DFT results

Compound, Symmetry, Theory, ρ_calc [g/cc], ⟨dNN⟩ [angstrom], Lattice parameter a [angstrom], Length of lattice vector b [angstrom], c-axis lattice parameter [angstrom], Average distance from the I site to the atoms in its nearest-neighbour shell [angstrom]
Cs3Li2I5, Imm2, DFT-r2SCAN, 4.068, 3.237, 4.706, 27.36, 6.638, 3.748